At the optB88-vdW on rev-vdW-DF2 geometries level, an ordered monolayer of the alcohol C12H26O (R-OH → RO* + H*, R = dodecyl, H* on a surface anion) on pristine α-Al2O3(1-102) (packing density 4.11 molecules/nm², 1 per supercell) (remark: this kind of calculation missed its lab check; such changes were mostly too negative) shows a change in work function on coating (the step in the vacuum level, with no band bending) of -0.51 eV.
At the DFT-PBEsol level, Ru substituting for Co at the Σ9 (221)[1-10] symmetric tilt grain boundary in fluorite CoSi2 (one solute atom per 1.27 nm²) (remark: not checked against measurements) shows a segregation energy from a substitutional site in bulk CoSi2 (negative if bound) (most stable site) of -0.78 eV.
According to DFT-HSE06, substitutional N on an O site near the amorphous HfO2/amorphous In3GaZn2O8 interface (0.5 angstroms inside the In3GaZn2O8 (amorphous) from interface 1) (remark: one site in one model; the glass itself may hold the carrier; includes a wider rearrangement of the stack; this method missed its lab check) has a transition level above valence band of amorphous In3GaZn2O8 (+5/0) of 1.59 eV and a transition level above valence band of amorphous In3GaZn2O8 (0/-1) of 1.87 eV.
According to DFT-r2SCAN, Ti substitution for Ru at the coincidence-lattice interface between RuAl(110) and O-terminated α-quartz SiO2(0001) (solute on an Ru site, 2.5 Å from the interface, 1.26 nm²/solute, 10:6 matched surface cells, rotated 0°, SiO2 strained by 1.1%/-1%) (remark: not checked against measurements; an idealized interface, with no sites tried inside the SiO2; the partner has distorted; may not be fully relaxed; the host has moments that may be an artifact; the interface was relaxed in a higher electronic state) has a segregation energy from a substitutional site in bulk RuAl (negative if bound) of -2.35 eV.
According to LAK on r²SCAN geometries, I-doped In2O3 (Ia-3, 4.17% of O sites substituted, 1.9×10²¹ cm⁻³) (periodically doped with neutral impurities, r2SCAN cell parameters from before doping, excluding SOC) (remark: not checked against measurements) has a shift of the valence band edge on doping (aligned at the host's cores) of -0.089 eV, a spectral weight kept by the valence band edge of 83 %, a share of the valence band edge on I of 1.9 %, a shift of the conduction band edge on doping (aligned at the host's cores) of 0.074 eV, a spectral weight kept by the conduction band edge of 90 % and a share of the conduction band edge on I of 2.6 %.
At the DFT-r2SCAN level, a-In-Ga-Sn-O (In:Ga:Sn = 4:1:1) containing an H_i defect (site-averaged, Fermi level at the conduction band minimum (n-type limit), ½H2 reference) (remark: a learned potential made the glass; not checked against measurements) shows a formation energy (charge +1) of -1.33 eV and a formation energy (charge -1, counting only the hydride at -1) of 1.69 eV.
According to DFT-r2SCAN, an O atom (bonded to 2 In and 2 Zn; 3.15 Å from the defect) at interstitial H (charge -1; as H on metal; nearest metals Zn at 1.6 Å, In at 1.9 Å, Zn at 2.2 Å, Zn at 3.1 Å and In at 3.2 Å) in a-In-Zn-O (cation ratio In:Zn = 1:5) (remark: such values missed their lab check; a learned potential made the glass; usually not the lowest form at this charge; includes a lasting rearrangement of the glass) has a quadrupole coupling C_Q of ¹⁷O of -3.29 MHz and a field-gradient asymmetry η of 0.16.
At the harmonic transition-state theory on optB88-vdW//rev-vdW-DF2 level, the reaction Al(dmap)Cl2* → Al(dmap)Cl* + Cl* on Al/Cu-terminated θ-CuAl2(101) (dmap: 1-dimethylamino-2-propoxide) (remark: the same calculation in rev-vdW-DF2 missed its lab check on barriers) shows a log10 of the forward rate constant in s⁻¹ (200 °C) of 8.6, a log10 of the forward rate constant in s⁻¹ (300 °C) of 9.3, a log10 of the forward rate constant in s⁻¹ (400 °C) of 9.8, a log10 of the backward rate constant in s⁻¹ (300 °C, per site at unit coverages) of 8.6 and a log10 of the reaction probability per collision from the gas (300 °C) of 0.0.
According to CCSD(T)//ωB97X-D3(BJ), the gas-phase dissociative electron attachment e⁻ + AlMe2(CH2Ph) → AlMe(CH2Ph) + CH3⁻ (remark: not checked against measurements) has a thermochemical threshold energy at 0 K of 3.49 eV.
According to r²SCAN+rVV10, the reaction O-WF5* + iPrOH → O-WF4(OiPr)* + HF (co-reactant's ligand exchange; following O-H* + WF6 → O-WF5* + HF; the grafted W is bonded to one O of the surface) on α-cristobalite SiO2(101) slab with 4.9 single Si–OH groups per square nanometer of surface (1.63 nm² supercell) has a length of the new W-O bond in the product of 1.81 Å.
According to G0W0@ωB97X-D3(BJ)//ωB97X-D3(BJ), gaseous Cr(acac)3 (name: tris(acetylacetonato)chromium) (remark: not checked against measurements) has a binding energy of occupied level 31 (counted from the highest, with levels of like energy grouped) of 23.7 eV, a binding energy of occupied level 32 (counted from the highest, with levels of like energy grouped) of 24.3 eV and a binding energy of occupied level 33 (counted from the highest, with levels of like energy grouped) of 31.1 eV.
At the DFT-r2SCAN level, He_i migration in nickel silicide (Ni2Si) in Pnma, #62 (highest-energy TS for 3D migration, He coordination: 3 Ni + 1 Si) shows a vibrational energy ħω of He in the fixed host (lower of two modes across the path) of 65 meV and a vibrational energy ħω of He in the fixed host (higher of two modes across the path) of 78 meV.